(110)-oriented Au1 Pd1 Zn2 surface (No. 225), 4.4-Å-thick slab by PET-OMat-S (machine-learned potential) -> E_surf 0.84 J/m^2
(001)-oriented rock-salt yttrium arsenide surface (No. 225), 11.5-Å-thick slab by r2SCAN meta-GGA -> E_surf 0.74 J/m^2
(010)-oriented N3 Nb5 V1 surface (No. 8), 9.1-Å-thick slab by PET-OMat-S (machine-learned potential) -> E_surf 2.40 J/m^2
(100)-oriented Pb2 Pd1 Sn2 surface (No. 13), 12.0-Å-thick slab by DFT (PBEsol) (remark: doubtful: it includes the strain energy of another functional's geometry) -> E_surf 0.34 J/m^2
(11-20)-oriented Al2 Ga3 N1 P4 surface (No. 160), 3.7-Å-thick slab by PET-OMat-S (machine-learned potential) -> E_surf 0.46 J/m^2
(101)-oriented nickel monosulfide surface (No. 131), 14.2-Å-thick slab by PET-OMat-S (machine-learned potential) -> E_surf 0.65 J/m^2
PtNiGeSi (Pmn21), (100) surface, 3.5 Å film by r2SCAN meta-GGA (remark: doubtful: it includes the strain energy of another functional's geometry) -> E_surf 1.20 J/m^2
(001)-oriented Al3 Ni2 Rh1 surface (No. 12), 18.7-Å-thick slab by DFT (PBEsol) -> E_surf 1.75 J/m^2
(110)-oriented Au2 Mn1 surface (No. 139), 4.7-Å-thick slab by DFT (PBEsol) -> E_surf 1.17 J/m^2
(11-20)-oriented silver aluminium sulfide surface (No. 156), 12.2-Å-thick slab by PET-MAD-S 1.6 (machine-learned potential) -> E_surf 0.39 J/m^2
(100)-oriented Co5 Fe2 surface (No. 12), 7.9-Å-thick slab by MACE-MPA-0 (machine-learned potential) -> E_surf 2.63 J/m^2
(111)-oriented L12 MnPt3 surface (No. 221), 11.2-Å-thick slab by r2SCAN meta-GGA (remark: doubtful: it includes the strain energy of another functional's geometry) -> E_surf 1.77 J/m^2
(100)-oriented stannic oxide surface (No. 87), 10.8-Å-thick slab by DFT (PBE) -> E_surf 0.76 J/m^2
(001)-oriented MnP-type nickel germanide surface, 8.6-Å-thick slab by DFT (PBEsol) -> E_surf 1.68 J/m^2
(10-10)-oriented Co1 Pd1 surface (No. 166), 3.8-Å-thick slab by PET-OMat-S (machine-learned potential) -> E_surf 1.74 J/m^2
AgCu2AuSn2 (I4mm), (100) surface, 6.2 Å film by PET-MAD-S 1.6 (machine-learned potential) -> E_surf 0.86 J/m^2
(001)-oriented cubic CsO4Cl surface, 16.2-Å-thick slab by MACE-MPA-0 (machine-learned potential) -> E_surf 0.06 J/m^2
(100)-oriented Co2 Hf1 Si2 surface (No. 139), 3.7-Å-thick slab by DFT (PBEsol) -> E_surf 2.61 J/m^2
(11-20)-oriented Fe1 La2 O6 Sc1 surface (No. 187), 5.7-Å-thick slab by DFT (PBE) (remark: not the ground state) -> E_surf 0.56 J/m^2
HfTiN2 (P4/mmm), (110) surface, 6.6 Å film by DFT-LDA (remark: doubtful: it includes the strain energy of another functional's geometry) -> E_surf 1.85 J/m^2
thenardite (sodium sulphate), (010) surface, 4.8-Å-thick slab by WC (remark: doubtful: it includes the strain energy of another functional's geometry) -> E_surf 0.34 J/m^2
(010)-oriented Au1 La1 surface (No. 63), 22.7-Å-thick slab by revPBE -> E_surf 0.85 J/m^2
(100)-oriented N2 V1 W1 surface (No. 44), 9.8-Å-thick slab by BLYP (remark: doubtful: it includes the strain energy of another functional's geometry) -> E_surf 1.97 J/m^2
(10-10)-oriented zirconium monosulfide surface (No. 194), 11.6-Å-thick slab by DFT (PBEsol) -> E_surf 1.35 J/m^2